{"compound": "Ga3PAsSb", "space_group": "Imm2", "method": "r²SCAN", "conduction-band effective mass [m0]": 0.06}
{"compound": "monoclinic Ca2HfO6Sn", "space_group": "C2/m", "method": "GGA-PBEsol", "V/N [Å3/atom]": 12.6}
{"compound": "orthorhombic MoRhRu5W", "space_group": "Amm2", "method": "HISS+SOC", "calculated band gap [eV]": 0.00}
{"compound": "tetragonal Nb4Ta3", "space_group": "I4/mmm", "system": "biaxial ε_∥ = -0.75%, (110) plane", "method": "HSEsol", "V/N [Å3/atom]": 17.5}